{"compound": "rhombohedral AlP₃O₉", "space_group": "R32", "method": "r²SCAN", "density [g/cm^3]": 2.17, "formation energy ΔEcp relative to the most competing phases [meV/atom]": 5, "E_coh [eV per atom]": 5.57, "experiment": "AlP3O9 (tetragonal): density = 2.78 g/cm³"}
{"compound": "tetragonal TmIrPd₈", "space_group": "P4/m", "method": "r²SCAN", "remark": "4f moments left out; the magnetic order is undecided", "maximum local magnetic moment [μ_B]": 0.24, "magnetization [T]": 0.04, "abs(P(EF)) [%]": 1, "energetic preference for ferromagnetism over the lowest-lying alternative ordering [meV per magnetic atom]": 2}
{"compound": "FeVMoO7", "space_group": "P-1", "method": "r²SCAN+U", "atomic volume [Å^3/atom]": 18.2}
{"compound": "triclinic Ca₂HgTeO₆", "space_group": "P1̄", "system": "gap: HSE06, wavelength: 589, thickness: 500", "method": "r²SCAN with independent particles and HSE06's gap, at 589 nm", "refractive index at 589 nm (for photon energies below the direct gap)": 2.04, "birefringence at 589 nm (if below the direct band gap)": 0.126}
{"compound": "monoclinic PdBr₂", "space_group": "P2₁/c", "method": "r²SCAN+rVV10", "E_form [eV per atom]": -0.39, "experiment": "PdBr2 (monoclinic, P21/c): formation enthalpy = -107 kJ/mol"}
{"compound": "anti-Ruddlesden-Popper Sr₄Sb₂O", "method": "GGA-PBE", "atomic volume [Å^3/atom]": 31.0}
{"compound": "cubic Mn₂ZnAs₄", "space_group": "Fd3̄m", "method": "r²SCAN", "maximum local magnetic moment [μ_B]": 3.10, "magnetization [T]": 0.47, "abs(P(EF)) [%]": 27, "energetic preference for ferromagnetism over the lowest-lying alternative ordering [meV per magnetic atom]": 44}
{"compound": "Rb2TlAlF6", "space_group": "F-43m", "method": "the Bethe-Salpeter equation (on r²SCAN's bands)", "BSE binding energy of the lowest singlet exciton [eV]": 1.757, "energy of the first bright exciton relative to the lowest singlet exciton [meV]": 0.000, "first bright exciton's total oscillator strength [per nm³]": 14.15, "oscillator strength of the first bright exciton along its strongest polarization direction [per nm³]": 14.1, "exciton singlet–triplet splitting [meV]": 1164.4}
{"compound": "tetragonal CsAuC₂", "space_group": "P4/mmm", "method": "HSE", "atomic volume [Å^3/atom]": 30.5}
{"compound": "monoclinic Cs₂U₂O₇", "space_group": "C2/m", "method": "r²SCAN+U", "atomic volume [Å^3/atom]": 19.9}
{"compound": "monoclinic Ta₂Se₃", "space_group": "P2₁/m", "method": "r²SCAN", "magnetization M [Bohr magnetons per atom]": 0.00}
{"compound": "orthorhombic AlP", "space_group": "Pbca", "method": "HSE", "calculated band gap Eg [eV]": 2.77, "experiment": "AlP (zincblende, F-43m): band gap = 2.41 eV (300 K, indirect)"}
{"compound": "tetragonal CsBa₂Cl₅", "space_group": "I4/mcm", "method": "r²SCAN+rVV10", "density [g/cm^3]": 3.76, "formation energy ΔEcp relative to the most competing phases [meV/atom]": 38, "E_coh [eV per atom]": 4.29}
{"compound": "EuNiAl4", "space_group": "Cmcm", "method": "r²SCAN", "bulk elastic modulus [GPa]": 83}
{"compound": "monoclinic Ca₂Ni₃O₆", "space_group": "C2/m", "method": "r²SCAN+U", "density [g/cm^3]": 4.80, "formation energy ΔEcp relative to the most competing phases [meV/atom]": 85}
{"compound": "Li5GdAg4", "space_group": "C2/m", "method": "r²SCAN", "remark": "the magnetic order is undecided", "magnetization M [Bohr magnetons per atom]": 0.76}